DFT results

formula & system & functional & remark & result \\
\hline
SiO2(101) (α-cristobalite, single SiOH: 4.9 nm⁻²) & O atom (in a molecule with no bond to the surface; bonded to H and C; donating an H bond to O) of intact adsorbed EtCOOH, θ = 0.61 nm⁻² & PBEsol ΔSCF on r2SCAN+rVV10 geometries & not checked against measurements & core-level O 1s binding-energy shift (relative to O bonded to H and C in gaseous EtCOOH) -0.72 eV \\
a-InGaZnO4 (low density, 5.53 g/cc) & O atom (neighbours Zn at 1.91 Å (which has 4 O), Zn at 2.04 Å (5 O), Zn at 2.06 Å (4 O), In at 2.14 Å (6 O)), sample 1, generated by quenching, no defect introduced & r2SCAN ΔSCF & not checked against measurements; a learned potential made the glass & oxygen 1s core-level binding energy minus its mean value in the film without defects 0.18 eV \\
bare Si(100), with buckled dimers (p(2×2)) & O atom (in OH; bonded to H, and to Si of the surface; one of 2 alike) of reacted H2O2 (split into 2 × OH (on Si)), coverage 0.85 per nm² & PBEsol ΔSCF on r2SCAN+rVV10 geometries & not checked against measurements; other products may be lower & O 1s CLS vs. gaseous H2O2 (O site bonded to H and O) -3.96 eV \\
a-Al2O3/a-InGaZnO4 stack & O atom (bonded to 1 Al at 1.82 Å and 2 Ga at 1.84 to 1.89 Å; 0.3 Å into the amorphous InGaZnO4 from the interface) in a stack & PBEsol ΔSCF on HSE06 geometries & atoms' shifts narrowly missed their lab check; one small model of the interface & O 1s core-level shift with respect to the mean binding energy in the a-InGaZnO4 interior 0.04 eV; O 1s binding-energy shift in the initial-state approximation, referenced to the mean line inside the amorphous InGaZnO4 layer -0.85 eV; total minus initial-state O 1s core-level shift (both relative to the mean line inside the amorphous InGaZnO4) 0.89 eV \\
amorphous Al2O3 film on a β-Ga2O3(-201) substrate & O atom (bonded to 2 Al at 1.82 to 1.90 Å and 2 Ga at 2.15 to 2.22 Å; 1.2 Å into the amorphous Al2O3 from the interface) in a stack & HSE06 ΔSCF & atoms' shifts narrowly missed their lab check; one small model of the interface; the glass has partly ordered; includes this model's interface dipole & O 1s core-level shift relative to the mean binding energy inside the β-Ga2O3 0.30 eV \\
MIM capacitor with TiN(001) electrodes, amorphous HfO2 and amorphous SiO2 dielectrics and 1.7 added O per nm² & O atom (bonded to 2 Hf at 2.09 to 2.31 Å, 1 Ti at 2.19 Å and 1 La at 2.34 Å; bonded to the added La; 2.1 Å into the amorphous HfO2 from the electrode's outer plane) at La on Hf's site (2.9 Å into the amorphous HfO2 from the electrode's outer plane) in a stack & PBEsol ΔSCF on r2SCAN geometries & atoms' shifts narrowly missed their lab check; one small model of the interface; includes a wider rearrangement of the stack; the shift's zero is unsure by a few tenths of an eV & O 1s core-level shift relative to the mean binding energy 3 to 5.5 Å from the metal in defect-free amorphous HfO2 -0.68 eV; O 1s binding energy shift due to initial-state effects, taking as reference the mean line 3 to 5.5 Å from the metal in the defect-free amorphous HfO2 layer -0.30 eV; final-state binding-energy shift ΔE_final of O 1s w.r.t. the site average in pristine a-HfO2 at a distance of 3 to 5.5 Å from the metal -0.38 eV \\
amorphous oxide of Ga and Zn in the atomic ratio 1:2 & O atom (of a hydroxyl; neighbours Ga at 1.97 Å (which has 4 O), Zn at 1.98 Å (4 O); H at 0.979 Å; 0.98 Å from the defect) at interstitial H (charge +1; as a hydroxyl; nearest metals Zn at 2.3 Å, Ga at 2.4 Å, Ga at 2.8 Å, Zn at 3.0 Å and Zn at 3.1 Å) & r2SCAN ΔSCF & a learned potential made the glass; includes a lasting rearrangement of the glass; without the cell's charged background, about 0.2 eV higher per unit of positive charge & oxygen 1s core-level binding energy minus its mean value in the film without defects 1.53 eV \\
hydroxylated wurtzite ZnO(0001) surface with 5.6 OH per nm² in bridge sites & O atom (in ClMoO2; bonded to Mo, and to Zn of the surface) of the adsorbed product of the step O-H* + MoO2Cl2 → O-MoO2Cl* + HCl, θ = 0.92 nm⁻² & PBEsol ΔSCF on r2SCAN+rVV10 geometries & not checked against measurements; the slab has an unscreened polarization field; the product may have lower forms; less sure, as electrons probably drifted into a level that the hole pulls down & O 1s binding energy shift relative to O bonded to Mo in gas-phase MoO2Cl2 -4.75 eV \\